Simulation summary

With RPBE//r2SCAN+rVV10, we obtain for the reaction O-Sb(NMe2)2* + H2S → O-Sb(NMe2)(SH)* + HNMe2 (co-reactant's ligand exchange; following O-H* + Sb(NMe2)3 → O-Sb(NMe2)2* + HNMe2; the grafted Sb is bonded to one O of the surface) on α-cristobalite SiO2(101) surface with a single-silanol density of 4.9 nm⁻² (1.63 nm² cell) (remark: not checked against measurements) an adsorption energy before reaction (negative if bound) of -0.08 eV, a ΔE_rxn from the separated reactants to the separated products of -0.86 eV, an E_rxn with the gaseous product still adsorbed, relative to the separated reactants of -0.33 eV and a ΔE_des of the gaseous product of -0.53 eV.

Calculations on the reaction H2O → OH* + H* (dissociative adsorption) on bare TiO2(110) (rutile) (1.15 nm² cell) with ωB97M-V//r2SCAN+rVV10 (remark: not checked against measurements; sensitive to the slab's thickness) yield an adsorption energy before reaction (negative if bound) of -1.10 eV and an E_rxn (product vs. separated reactants) of -1.32 eV.

Calculations on the ligand transfer O* + SF4 → O-SF3* + F*, which hands F to a top La atom (originally bonded to 6 O) on pristine hexagonal La2O3(0001) (1.20 nm² cell) with RPBE//r2SCAN+rVV10 (remark: not checked against measurements) yield an adsorption energy before reaction (negative if bound) of -0.39 eV, a product energy with respect to the separated reactants of -0.84 eV and a reaction energy relative to the separated reactants, at the most favorable site found of -1.81 eV.

Calculations on the reaction SbH3(g) → SbH2* + H* (dissociative adsorption; SbH2 goes to the Al atom and H to the As atom) at two bonded surface atoms (bare Al and bare As) on bare AlAs(110) (1.36 nm² cell) with RPBE//r2SCAN+rVV10 (remark: not checked against measurements) yield a reactant adsorption energy (negative if bound) of -0.18 eV, an energy change on forming the product from the separated reactants of 0.19 eV and a ΔE from the isolated reactants to the product at the lowest-energy site found of -0.43 eV.

With RPBE//r2SCAN+rVV10, we obtain for the reaction SiH3CH3(g) + H* → SiH2CH3* + H2(g) (exchange with a surface group; the two bonds swap partners) at a surface Si atom on hydrogen-passivated silicon (111) surface (1.15 nm² cell) (remark: not checked against measurements) an adsorption energy before reaction (negative if bound) of 0.13 eV, a ΔE_rxn from the separated reactants to the separated products of 0.14 eV, an E_rxn with the gaseous product still adsorbed, relative to the separated reactants of 0.14 eV and a ΔE_des of the gaseous product of 0.00 eV.

Calculations on the reaction O-AlMe(OiPr)* + O3 → O-Al(OiPr)(OOOMe)* (oxidant's insertion; following O-H* + AlMe2(OiPr) → O-AlMe(OiPr)* + CH4; the grafted Al is bonded to one O and one OH of the surface) on hydroxylated (0001) surface of α-Al2O3 with a bridging OH density of 15.3 nm⁻² (1.37 nm² cell) with r2SCAN+rVV10 (remark: not checked against measurements) yield an adsorption energy before reaction (negative if bound) of -0.47 eV.

With ωB97M-V//r2SCAN+rVV10, we obtain for the reaction O-H* + SiH3(NiPr2) → O-SiH3* + HNiPr2 (first ligand exchange) on bixbyite In2O3(111) ALD starting surface with 3.4 bridging hydroxyls (OH) per nm² (1.78 nm² cell) (remark: not checked against measurements) an adsorption energy before reaction (negative if bound) of -0.86 eV, a ΔE_rxn from the separated reactants to the separated products of 0.10 eV, an E(separated products, best site found) − E(separated reactants) of -0.92 eV, an E_rxn with the gaseous product still adsorbed, relative to the separated reactants of -1.21 eV and a ΔE_des of the gaseous product of 1.31 eV.

With HSE06-D3(BJ)//r2SCAN+rVV10, we obtain for the reaction AsCl3(g) → AsCl2* + Cl* (dissociative adsorption; AsCl2 goes to the Ge rest atom and Cl to the Ge adatom) at an adatom and the nearest rest atom (bare Ge and bare Ge) on adatom-reconstructed clean Ge(111)-2×2 (1.66 nm² cell) (remark: not checked against measurements) an adsorption energy before reaction (negative if bound) of -0.86 eV and an E_rxn (product vs. separated reactants) of -2.16 eV.

With ωB97M-V//r2SCAN+rVV10 with a CCSD(T) cluster correction, we obtain for the etch step (*N)2(*NH)SiF + HCl(g) → (*N)2SiClF···*NH2 (HCl adding across the Si-N back bond (to *NH)) on β-Si3N4(0001) surface with 6.0 NH2 and 6.0 NH groups per nm² (1.50 nm² cell) (remark: not checked against measurements; a proton is already shared or passed in the adsorbed state) an adsorption energy before reaction (negative if bound) of -0.93 eV.

With HSE06-D3(BJ)//r2SCAN+rVV10, we obtain for the ligand transfer F* + CCl4 → Cl* + CFCl3, which hands Cl to a top In atom (originally bonded to 6 F) on (01-12) surface of InF3 (1.17 nm² cell) (remark: not checked against measurements) an adsorption energy before reaction (negative if bound) of -0.40 eV, a ΔE_rxn (separated reactants → separated products) of -0.63 eV and an energy change from the separated reactants to the products as adsorbed, desorption not included of -0.55 eV.

With r2SCAN+rVV10, we obtain for the reaction Sn(NMe2)4 → Sn(NMe2)3* + NMe2* (dissociative adsorption) on bare ZrO2(-111) in the monoclinic phase (1.33 nm² cell) (remark: not checked against measurements) a reactant adsorption energy (negative if bound) of -3.30 eV, an energy change on forming the product from the separated reactants of -2.94 eV and a ΔE from the isolated reactants to the product at the lowest-energy site found of -3.48 eV.

Calculations on the etch step HF(g) → F (on 1 Ga) + H (on 1 As) (HF splitting its H-F bond, starting over Ga and As) on clean In0.5Ga0.5As(110) (1.46 nm² cell) with rev-vdW-DF2//r2SCAN+rVV10 (remark: not checked against measurements; the alloy is an ordered stand-in) yield a reactant adsorption energy (negative if bound) of -0.49 eV, an energy of reaction (infinitely separated reactants to product) of -0.61 eV and an E_product,min − E_reactants for the same dissociation, product bonding not necessarily as written of -0.79 eV.

Calculations on the reaction O-H* + Sn(tBu)(NMe2)3 → O-Sn(tBu)(NMe2)2* + HNMe2 (first ligand exchange) on amorphous InGaZnO4 with 6.9 × 10¹⁴ OH groups/cm² (1.16 nm² cell) with RPBE//r2SCAN+rVV10 (remark: not checked against measurements; one patch of a glass that a learned potential made) yield a reactant adsorption energy (negative if bound) of 0.55 eV, a ΔE_rxn (separated reactants → separated products) of 0.33 eV, a reaction energy at the best site found, after byproduct desorption and relative to the separated reactants of -0.61 eV, a net energy change for adsorption plus surface reaction, starting from separated reactants and excluding product desorption of 0.32 eV and an energy required to desorb the gaseous product of 0.01 eV.

With rev-vdW-DF2//r2SCAN+rVV10, we obtain for the reaction AlCl3(g) → AlCl2* + Cl* (dissociative adsorption; AlCl2 goes to the In atom and Cl to the N atom) at two bonded surface atoms (bare In and bare N) on clean InN (11-20) (1.40 nm² cell) (remark: not checked against measurements) an adsorption energy before reaction (negative if bound) of -3.40 eV and an E_rxn (product vs. separated reactants) of -0.80 eV.

With r2SCAN+rVV10, we obtain for the reaction NH3(g) → NH2* + H* (dissociative adsorption; NH2 goes to the In atom and H to the N atom) at two bonded surface atoms (bare In and bare N) on clean GaN (10-10) (1.32 nm² cell) (remark: not checked against measurements) an adsorption energy before reaction (negative if bound) of -1.69 eV and an E_rxn (product vs. separated reactants) of -2.05 eV.